Simulation summary

Task: estimate the DFT-r2SCAN result for Al8Mg3Ba3 (space group Immm).
Answer: Al–Al nearest-neighbor distance 2.75 Å, NN Mg–Al separation 2.91 Å, Mg–Mg nearest-neighbor distance 3.20 Å and NN Ba–Al separation 3.41 Å

Task: estimate the r²SCAN+rVV10 result for NH4Sb(PO4)F·H2O (space group P-1).
Answer: number of electrons in occupied 2p states per N atom 4.2, centre of gravity of the occupied N 2p states with respect to the top of the valence band -7.68 eV, number of electrons in occupied 1s states per H atom 0.4, centre of gravity of the occupied H 1s states with respect to the top of the valence band -7.80 eV, number of electrons in occupied 5s states per Sb atom 1.6 and centre of gravity of the occupied Sb 5s states with respect to the top of the valence band -5.93 eV

Task: estimate the DFT-r2SCAN result for Sc5MgAl6 (space group Immm) (remark: metallic, and in good metals electrons carry most of the heat).
Answer: bulk/shear modulus ratio 1.88, longitudinal acoustic velocity 6.66 km s⁻¹, transverse speed of sound 3.72 km s⁻¹, Debye velocity 4.14 km s⁻¹, T_D 462 K and minimal lattice thermal conductivity (k_min) 1.1 W/m-K

Q: What does DFT-r2SCAN give for Ga2Pd3Y3 (space group Cmcm)?
A: The interband ε_2 at 3 eV is 7.7 and the interband ε_2 at 5 eV is 6.1.

Q: What does DFT-r2SCAN give for Pt3MnGe (space group P-1)?
A: The number of electrons in occupied 4p states per Ge atom is 2.9 and the centre of gravity of the occupied Ge 4p states with respect to the Fermi energy is -5.14 eV.

Task: estimate the r²SCAN+U+rVV10 result for FeThCl6 (space group C2/c).
Answer: in-plane m_e* 20 m₀, electron DOS mass m_de 18 m₀, effective density of states for electrons at room temperature 1.9e+21 cm⁻³, energy separation to the next conduction band of the same spin 0.12 eV, in-plane effective mass of holes 39 m₀ and hole DOS effective mass 18 m₀

Q: What does DFT-r2SCAN give for YSc3Te2 (space group C2/m)?
A: The magnetic transition temperature (MFA) is 226 K, the Θ_CW is 226 K and the total magnon bandwidth W_mag is 181 meV.

Q: What does r²SCAN+rVV10 shifted to the HSE06 gap give for C24H22N8O8Zn (space group P-1)?
A: The E_onset (direct absorption, α = 1/μm) is 3.31 eV, the calculated absorption onset relative to the band gap is 0.16 eV, the E_onset (direct absorption, α = 10/μm) is 3.43 eV, the linear absorption coefficient (direct transitions, 589 nm) is 0.00 per μm and the limiting efficiency of a 0.5-micrometre-thick solar cell based on the direct absorption spectrum is 2.4 %.

Task: estimate the r²SCAN+U shifted to the HSE06 gap result for MnMg30CaO32 (space group P4/mmm).
Answer: n(0) 1.71, optical dielectric constant 2.92, n at 589 nm 1.73, long-wavelength birefringence 0.000, Δn(589 nm) 0.000 and V-number 62

Task: estimate the r²SCAN+rVV10 result for C14H10ClNO2 (space group Cc).
Answer: mean Bader atomic volume of carbon 10.0 Å3, mean Bader atomic volume of hydrogen 6.0 Å3, mean Bader atomic volume of oxygen 16.4 Å3, mean Bader atomic volume of nitrogen 13.7 Å3 and mean Bader atomic volume of chlorine 30.2 Å3

Task: estimate the r²SCAN+U result for PbNi3P4O14 (space group P2_1/c).
Answer: elastic stiffness constant C11 165 GPa, elastic stiffness constant C12 64.8 GPa, elastic stiffness constant C13 80.4 GPa, elastic stiffness constant C22 157 GPa, elastic stiffness constant C23 71.1 GPa and elastic stiffness constant C33 219 GPa

Q: What does DFT-r2SCAN give for FeCo2Al8 (space group Immm)?
A: The EFG V_zz (Fe) is -3.20 ×10²¹ V/m², the Fe-site field-gradient asymmetry parameter is 0.52, the EFG V_zz (Co) is 3.83 ×10²¹ V/m², the Co-site field-gradient asymmetry parameter is 0.38, the magnitude of the Co quadrupole coupling constant is 38.9 MHz and the highest nuclear quadrupole resonance frequency of cobalt is 8.22 MHz.